Simulation summary

[QSGW with the vertex] orthorhombic ordered Hg0.25Zn0.75Te (space group Pmn21): band gap by QSGW with the vertex = 2.01 eV, least direct gap by QSGW with the vertex = 2.01 eV
[QSGW with the vertex] BiGeTe3 (space group R-3): band gap by QSGW with the vertex = 0.96 eV, least direct gap by QSGW with the vertex = 0.96 eV
[QSGW with the vertex] tetragonal ordered Hg0.75Zn0.25Te (space group I-42m): band gap by QSGW with the vertex = 0.75 eV, least direct gap by QSGW with the vertex = 0.75 eV
[QSGW with the vertex] ZnTe (space group F-43m): band gap by QSGW with the vertex = 2.78 eV, least direct gap by QSGW with the vertex = 2.78 eV; vs measured: band gap 2.28 eV (cubic, 300 K, direct), band gap 2.26 eV (bulk)
[QSGW with the vertex] trigonal Na-Li-La-Bi compound NaLi2LaBi2 (space group P-3m1): band gap by QSGW with the vertex = 0.47 eV, least direct gap by QSGW with the vertex = 1.30 eV
[QSGW with the vertex] In2TeS2 (space group I41md): band gap by QSGW with the vertex = 3.04 eV, least direct gap by QSGW with the vertex = 3.04 eV
[QSGW with the vertex] MgZnS2 (space group P-4m2): band gap by QSGW with the vertex = 4.66 eV, least direct gap by QSGW with the vertex = 4.66 eV
[QSGW with the vertex] rhombohedral zinc indium gallium oxide ZnInGaO4 (space group R3m): band gap by QSGW with the vertex = 4.34 eV, least direct gap by QSGW with the vertex = 4.34 eV; vs measured: ZnInGaO4 (R-3m): band gap 3.5 eV (single crystal)
[QSGW with the vertex] BiScO4 (space group P2/c): band gap by QSGW with the vertex = 3.28 eV, least direct gap by QSGW with the vertex = 3.33 eV
[QSGW with the vertex] RbCaSb (space group P4/nmm): band gap by QSGW with the vertex = 2.83 eV, least direct gap by QSGW with the vertex = 2.96 eV
[QSGW with the vertex] monoclinic Ga4SiO8 (space group C2/m): band gap by QSGW with the vertex = 6.51 eV, least direct gap by QSGW with the vertex = 6.53 eV
[QSGW with the vertex] tetragonal Al2GeTe (space group I-42d): band gap by QSGW with the vertex = 1.92 eV, least direct gap by QSGW with the vertex = 1.92 eV